Simulation summary

Task: estimate the r2SCAN result for orthorhombic InGaSTe in Fmmm, orthorhombic (under 2 GPa) (remark: doubtful: the k-mesh, or the interpolation on it, may be too coarse).
Answer: lattice constant a 6.873 Å, lattice constant b 10.74 Å, unit cell dimension c 11.27 Å, crystal density 5.494 g/cc, mean NN distance 2.762 Å and minimum first-shell coordination distance d_min of Ga 3.264 Å

Q: What does HSE06 give for tetragonal Sr2HfZrO6 in I4/m, tetragonal (ε_biax = -3% in the (110) plane, all other strains zero)?
A: The calculated bandgap is 5.54 eV.